Crystal, Space group, Theory, Average distance from the Ag site to its 8 nearest neighbors [Å]
Ag2 Cd2 Cs2 Se1 Te3, "C2, monoclinic", DFT-r2SCAN, 3.054
K3AgZn2Se4 (potassium silver zinc selenide), "Cm, monoclinic", DFT-r2SCAN, 3.284
Ag2 Ge1 Mg2 Si3 Sr2, "C2, monoclinic", DFT-r2SCAN, 2.901